{"compound": "Sn3V2Zr3", "space_group": "P6_3/mcm", "method": "r2SCAN meta-GGA", "average volume per atom [Å³/atom]": 20.4}
{"compound": "CdZn2I6", "space_group": "Fdd2", "method": "r2SCAN+rVV10", "average volume per atom [Å³/atom]": 41.9}
{"compound": "Cs2TiTe3", "space_group": "Cmcm", "method": "r2SCAN+rVV10", "average volume per atom [Å³/atom]": 41.6}
{"compound": "CuBSe2", "space_group": "P-4m2", "method": "r2SCAN meta-GGA", "average volume per atom [Å³/atom]": 17.0}